With r²SCAN, we obtain for Ir2Zn3 (C2/m) a ⟨V_Bader⟩(Ir) of 18.1 Å3 and a ⟨V_Bader⟩(Zn) of 11.1 Å3. With r2SCAN+U, we obtain for Ca₄Fe₃Mn₅O₂₄Sr₄ (P1) a ⟨V_Bader⟩(Sr) of 14.4 Å3, a ⟨V_Bader⟩(Ca) of 11.3 Å3, a ⟨V_Bader⟩(Mn) of 6.6 Å3, a ⟨V_Bader⟩(Fe) of 6.6 Å3 and a ⟨V_Bader⟩(O) of 11.6 Å3. With r²SCAN, we obtain for HfP (hafnium monophosphide) (R3m) a ⟨V_Bader⟩(Hf) of 13.6 Å3 and a ⟨V_Bader⟩(P) of 22.4 Å3. With r²SCAN, we obtain for Ac₂MgO₆Rh (P2₁/c) a ⟨V_Bader⟩(Mg) of 4.3 Å3, a ⟨V_Bader⟩(Rh) of 10.3 Å3, a ⟨V_Bader⟩(Ac) of 20.1 Å3 and a ⟨V_Bader⟩(O) of 12.1 Å3.